DFT results

Crystal	Case	Method	Length of the new Si-Si bond in the product [Å]
Si(111) with a monolayer of hydrogen (one H bound to each top Si)	reaction Si-H* + SiH3(NiPr2) → Si-SiH3* + HNiPr2 (ligand exchange on a hydrogen-ended surface), A$_{cell}$ = 1.15 nm²	r2SCAN+rVV10	2.34